Simulation summary

tetragonal BaTiO3 (space group P4mm), Mg on Ti's site, with the pure elements as reservoirs; rev-vdW-DF2 with HSE06 band edges (remark: the perfect host is probably unstable at 0 K; not checked against measurements); ΔHf (EF = E_VBM + Eg/2) 3.51 eV; preferred defect charge q with the electron chemical potential at mid-gap -2 e
monoclinic ZrO2 (space group P21/c), Cl on O's site, on the 4e site with 3 Zr + 1 O neighbours at a mean 2.21 Å, with the pure elements as reservoirs; r2SCAN with HSE06 band edges (remark: not converged with the cell's size; not checked against measurements); ΔHf (EF = E_VBM + Eg/2) 3.30 eV; preferred defect charge q with the electron chemical potential at mid-gap 1 e
α-quartz SiO2 (space group P3221, trigonal), carbon atom occupying a silicon lattice site, with the pure elements as reservoirs; HSE06 hybrid DFT (remark: not checked against measurements); ΔHf (EF = E_VBM + Eg/2) 6.67 eV; preferred defect charge q with the electron chemical potential at mid-gap 0.00 e; formation energy at the VBM for charge state +2 5.02 eV; formation energy at the VBM for charge state +1 5.79 eV; formation energy at the VBM for charge state 0 6.67 eV; formation energy at the VBM for charge state -2 21.32 eV
FeSi-type RuSi (space group P213), interstitial F, with the pure elements as reservoirs; rev-vdW-DF2 with HSE06 band edges (remark: an unsure finite-size correction; a lower state may be missing; not checked against measurements); ΔHf (EF = E_VBM + Eg/2) 1.68 eV; preferred defect charge q with the electron chemical potential at mid-gap 1 e
Hf1 O4 Zr1 (space group Cmmm, orthorhombic), zinc at an interstitial site, with the pure elements as reservoirs; r2SCAN with HSE06 band edges (remark: a lower state may be missing; not checked against measurements); ΔHf (EF = E_VBM + Eg/2) 0.62 eV; preferred defect charge q with the electron chemical potential at mid-gap 2 e
molybdenite (MoS2) (space group P63/mmc, hexagonal), hydrogen atom occupying a sulfur lattice site, with the pure elements as reservoirs; rev-vdW-DF2 with HSE06 band edges (remark: not checked against measurements); ΔHf (EF = E_VBM + Eg/2) 2.78 eV; preferred defect charge q with the electron chemical potential at mid-gap 0.00 e
monoclinic HfO2 (space group P21/c, monoclinic), selenium atom occupying an oxygen lattice site, on the 4e site with 3 Hf + 1 O neighbours at a mean 2.19 Å, with the pure elements as reservoirs; rev-vdW-DF2 with HSE06 band edges (remark: not checked against measurements); ΔHf (EF = E_VBM + Eg/2) 6.59 eV; preferred defect charge q with the electron chemical potential at mid-gap 0.00 e
4H-SiC, copper at an interstitial site, with the pure elements as reservoirs; HSE06 hybrid DFT (remark: a lower state may be missing; not checked against measurements); ΔHf (EF = E_VBM + Eg/2) 4.75 eV; preferred defect charge q with the electron chemical potential at mid-gap 1 e; formation energy at the VBM for charge state +1 3.18 eV
hexagonal La2O3 (space group P-3m1), Sb on La's site, with the pure elements as reservoirs; r2SCAN with HSE06 band edges (remark: not checked against measurements); ΔHf (EF = E_VBM + Eg/2) 5.94 eV; preferred defect charge q with the electron chemical potential at mid-gap 0.00 e
alpha-Ga2O3, magnesium at an interstitial site, with the pure elements as reservoirs; HSE06 hybrid DFT (remark: a lower state may be missing; not checked against measurements); ΔHf (EF = E_VBM + Eg/2) -2.08 eV; preferred defect charge q with the electron chemical potential at mid-gap 2 e; formation energy at the VBM for charge state +2 -6.72 eV
bixbyite In2O3, ruthenium at an interstitial site, with the pure elements as reservoirs; HSE06 hybrid DFT (remark: a lower state may be missing; a hybrid suits this metal reservoir poorly; not checked against measurements); ΔHf (EF = E_VBM + Eg/2) 0.90 eV; preferred defect charge q with the electron chemical potential at mid-gap 3 e; formation energy at the VBM for charge state +4 -3.81 eV; formation energy at the VBM for charge state +3 -3.01 eV; formation energy at the VBM for charge state +2 -1.46 eV
rhombohedral perovskite LaAlO3, antimony atom occupying a lanthanum lattice site, with the pure elements as reservoirs; rev-vdW-DF2 with HSE06 band edges (remark: not checked against measurements); ΔHf (EF = E_VBM + Eg/2) 7.04 eV; preferred defect charge q with the electron chemical potential at mid-gap 0.00 e
Ga1 N1, palladium atom occupying a gallium lattice site, with the pure elements as reservoirs; HSE06 hybrid DFT (remark: a hybrid suits this metal reservoir poorly; not checked against measurements); ΔHf (EF = E_VBM + Eg/2) 5.21 eV; preferred defect charge q with the electron chemical potential at mid-gap 0.00 e; formation energy at the VBM for charge state +2 4.65 eV; formation energy at the VBM for charge state +1 4.69 eV; formation energy at the VBM for charge state 0 5.21 eV; formation energy at the VBM for charge state -1 7.28 eV
rhombohedral Sb2Te3, tantalum atom occupying an antimony lattice site, with the pure elements as reservoirs; HSE06 hybrid DFT (remark: an unsure finite-size correction; a hybrid suits this metal reservoir poorly; not checked against measurements); ΔHf (EF = E_VBM + Eg/2) 0.01 eV; preferred defect charge q with the electron chemical potential at mid-gap 2 e; formation energy at the VBM for charge state +2 -0.42 eV; formation energy at the VBM for charge state +1 -0.17 eV; formation energy at the VBM for charge state 0 0.21 eV
α-Si3N4, hydrogen atom occupying a nitrogen lattice site, on the 2a site with 3 Si neighbours at a mean 1.73 Å, with the pure elements as reservoirs; r2SCAN with HSE06 band edges (remark: not checked against measurements); ΔHf (EF = E_VBM + Eg/2) 5.31 eV; preferred defect charge q with the electron chemical potential at mid-gap 0.00 e
cubic SrTiO3 (space group Pm-3m, cubic), sodium at an interstitial site, with the pure elements as reservoirs; HSE06 hybrid DFT (remark: a lower state may be missing; not checked against measurements); ΔHf (EF = E_VBM + Eg/2) 1.72 eV; preferred defect charge q with the electron chemical potential at mid-gap 1 e; formation energy at the VBM for charge state +1 0.05 eV
cubic AlP, tantalum atom occupying an aluminum lattice site, with the pure elements as reservoirs; r2SCAN with HSE06 band edges (remark: not checked against measurements); ΔHf (EF = E_VBM + Eg/2) 2.33 eV; preferred defect charge q with the electron chemical potential at mid-gap 1 e
InAl7N8 (space group Cm), Mo on In's site, an ordered alloy, with the pure elements as reservoirs; rev-vdW-DF2 with HSE06 band edges (remark: not checked against measurements); ΔHf (EF = E_VBM + Eg/2) 0.64 eV; preferred defect charge q with the electron chemical potential at mid-gap 1 e